Computed values

When one H2O molecule in hydrogenated amorphous carbon with 36 atomic percent hydrogen (simulated as C96H54) (at one cell's bottleneck, in a ring of 17 C atoms, centred 1.56 Å from the nearest atom of the undisturbed glass, closest contact O to H 1.92 Å) is calculated with transition-state theory on r²SCAN+rVV10 (remark: not checked against measurements; the glass is a bond-switching model; for the intact gas, which may also react with the glass; uncertain by an order of magnitude or more; a real film may be far more permeable), the log10 of that cell's dilute-gas permeability in mol/(m s Pa) at 200 °C is -27.5 and the log10 of that cell's dilute-gas permeability in mol/(m s Pa) at 400 °C is -23.9.

When one H2O molecule in Ta2O5 in non-crystalline form is calculated with transition-state theory on PBE0-D3(BJ) on r²SCAN+rVV10 geometries (remark: not checked against measurements; a learned potential made the glass; for the intact gas, which may also react with the glass; uncertain by an order of magnitude or more; a real film may be far more permeable; in some cells a lower path may be missing, or the top is approximate, as no saddle converged, or the gas reacts beyond the saddle, or one of the path's saddles is unconfirmed, so the barrier may be too low), the decadic logarithm of the gas permeability coefficient in mol/(m s Pa), low-concentration limit, 200 °C, median of 5 model cells is -26.8 and the decadic logarithm of the gas permeability coefficient in mol/(m s Pa), low-concentration limit, 400 °C, median of 5 model cells is -23.4.